Calculated properties

We ran DFT (LDA) on (Ca, Hf) co-doped layered hexagonal AlN with 8.33% Ca and 8.33% Hf on the cation sites, layers held flat (clamped to the wurtzite phase's (0001) plane at -1% biaxial strain, one quasi-random Al40Ca4Hf4N48 cell) (remark: not checked against measurements) and found that its cell parameter a is 3.153 Å and its unit-cell dimension along the c axis is 4.528 Å.
When InAs (F-43m) with Cl on 3.12% of the As sites (5.6×10²⁰ cm⁻³) (periodic array of neutral dopants, at the undoped r2SCAN+rVV10 lattice, site symmetry mm2, no spin-orbit coupling) is calculated with HSE06 on r²SCAN geometries (remark: not checked against measurements; the host is distorted throughout the cell), the calculated eigenvalue gap between occupied and empty bands of the doped system on the k-mesh used is 0.643 eV.